First-principles data

At the DFT (r2SCAN) level, Ru3Al2B2 (Cmmm, No. 65) shows a ΔEf of -0.51 eV per atom.
At the DFT-PBEsol level, TiWC2 (P63/mmc) shows an electron-phonon resistivity at 300 K along the direction of highest conductivity of 26.97 micro-ohm cm, a resistivity anisotropy ρ_max/ρ_min of 1.38, a Ziman resistivity ρe-ph at T = 77 K of 2.35 micro-ohm cm, a phonon-limited temperature coefficient of resistivity α (300 K) of 0.486 % per K, a Drude transport lifetime τtr at T = 300 K of 41.8 fs and a PBEsol plasma energy of 1.99 eV.
According to DFT (r2SCAN), KOCN (Ima2) has a highest Γ-point phonon frequency without LO–TO splitting of 2212 cm-1, a phonon frequency ω of the strongest Raman-active mode with 120 < ω < 400 cm⁻¹ of 135 cm-1, a differential Raman cross-section per unit volume of the most intense peak between 120 and 400 cm⁻¹ of 53.4 10⁻⁹ per cm and steradian, a Raman efficiency summed over all non-longitudinal modes between 120 and 400 cm⁻¹ of 221.9 10⁻⁹ per cm and steradian and a peak area of the strongest Raman mode in the 120–400 cm⁻¹ region normalized to the area of the entire spectrum of 16 %.
According to DFT (r2SCAN), K2BeB2O5 (C2, No. 5) has an electronic contribution to the dielectric constant of 2.33, a lowest optic-mode frequency ω_opt,min of 66 cm-1, a highest zone-centre phonon wavenumber with the longitudinal-optical (LO) correction of 1472 cm-1 and a Pekar factor 1/ε∞ − 1/ε_0 of 0.254.
According to Boltzmann equation in PET-OMat, on a structure that the potential relaxed and DFT didn't, dysprosium pyrogermanate (P2_1/c, No. 14) (temperature: 300) has a relative weight of the Wigner coherence term in κ_lat at 300 K (BTE with an ML interatomic potential) of 30 %, a 4ph share of the total scattering rate of heat-carrying phonons at 300 K (phonon BTE with an ML potential) of 11 % and a phonon MFP at 50% of cumulative κL at 300 K from the Boltzmann transport equation with an MLIP of 6.8 nm.
As measured, LuAgSe2 (orthorhombic, AgErSe2 type, P212121) has a density of 7.64 g/cm³ (X-ray density). At the r²SCAN+rVV10 level, LuAgSe2 (I4_1md, No. 109) shows a mass per unit volume of 7.88 g/cm^3, a decomposition energy (negative if stable) of 34 meV atom⁻¹ and an E_coh of 4.61 eV per atom.
According to DFT (r2SCAN), AlVBPO8 (P1) has a ΔEf of -2.66 eV per atom.
According to r²SCAN+rVV10, barium pernitride (I4/mmm, No. 139) has a largest atomic magnetic moment of 0.24 Bohr magnetons, a saturation magnetic polarisation Js of 0.00 T, an absolute DOS spin polarization at EF of 0.0 % and an energy advantage of parallel spin alignment over the best alternative arrangement of -53 meV per magnetic atom.